HSE06 gives a hafnium–oxygen divacancy in baddeleyite-type HfO$_2$ (S = 1/2 center of charge -1 and roughly C1 symmetry, on the O site coordinated by 3 Hf at 2.08 Å on average) (remark: this charge is never the stable one) a combined contribution of all hafnium atoms to the net spin magnetisation of -0.02 electrons and a combined contribution of all oxygen atoms to the net spin magnetisation of 1.02 electrons.